We ran r2SCAN on a substitutional Al impurity at the Ga site in Ni2GaO4 (space group No. 141) (substitution level 1/4) and found that its density of states within about 0.4 eV of the Fermi level is 0.408 states/eV per atom, its spin polarisation near the Fermi level is 94.38 %, its net spin moment of the cell is 12 μB and its largest spin moment on one atom is 1.368 μB.
When Y4SnBi2 (space group No. 122) is calculated with HSE06, the density of states within about 0.4 eV of the Fermi level is 0.802 states/eV per atom.
When Nb substituting for W in HfWC (space group P31m) (16.7% Nb) is calculated with r2SCAN, the density of states within about 0.4 eV of the Fermi level is 0.480 states/eV per atom.
We ran PBEsol on a substitutional P impurity at the C site in Sc3InC (space group No. 166) (substitution level 1/7) and found that its density of states within about 0.4 eV of the Fermi level is 0.320 states/eV per atom.
When Ti2TaGe6 (space group No. 21) is calculated with r2SCAN, the density of states within about 0.4 eV of the Fermi level is 0.324 states/eV per atom, the shear modulus (Hill average) is 110.5 GPa, the Young's modulus (Hill average) is 262.1 GPa, the Poisson's ratio (Hill average) is 0.186, the longitudinal speed of sound in a polycrystal is 5.872 km/s and the transverse speed of sound in a polycrystal is 3.647 km/s.
When a substitutional Zr impurity at the Ta site in TaNbW2 (space group No. 216) (with 12.5% zirconium) is calculated with HISS, the density of states within about 0.4 eV of the Fermi level is 0.634 states/eV per atom.
When NbCo2Ni (space group No. 166) is calculated with PBEsol, the density of states within about 0.4 eV of the Fermi level is 0.825 states/eV per atom, the spin polarisation near the Fermi level is -11.12 %, the shear modulus (Hill average) is 121.2 GPa, the Young's modulus (Hill average) is 312.2 GPa, the elastic constant C11 is 417.8 GPa and the elastic constant C12 is 168.9 GPa.
When W3GeSi5 (space group Fmm2) is calculated with PBEsol, the density of states within about 0.4 eV of the Fermi level is 0.149 states/eV per atom.
When a neutral Ba vacancy (site 1 of 2) in Ba3NbFe2O9 (space group No. 164) (30-atom supercell) is calculated with r2SCAN (remark: doubtful: the average over energy may be far from the value at the Fermi level itself, and can even change the other way), the density of states within about 0.4 eV of the Fermi level is 0.204 states/eV per atom and the spin polarisation near the Fermi level is 14.89 %.
We ran r2SCAN+rVV10 on a neutral Ba vacancy (13-fold site) in Ba7Al10 (space group No. 166) (34-atom supercell) and found that its density of states within about 0.4 eV of the Fermi level is 0.463 states/eV per atom.
When a neutral V vacancy in PVS4 (space group P-1) (36-atom cell) is calculated with r2SCAN+D3(BJ), the density of states within about 0.4 eV of the Fermi level is 0.292 states/eV per atom.
When a substitutional Ni impurity at the Pd site (site 2 of 3) in Zr3Pd4 (space group No. 148) (substitution level 1/16) is calculated with HSE06, the density of states within about 0.4 eV of the Fermi level is 0.524 states/eV per atom.